crystal, symmetry, method, result
ilmenite-type MgSnO3, R-3, PBE, calculated min. direct gap 2.786 eV
tetragonal LiBPbO₄, I-4, SevenNet-l3i5+D3(BJ) (machine-learned potential), atomic volume 11.8 Å^3/atom
CSi9, I-4m2, MACE-MPA-0 (machine-learned potential), atomic volume 18.1 Å^3/atom
cubic indium monosulfide, Fm-3m, PET-MAD-S 1.6 (machine-learned potential), bulk modulus B 54 GPa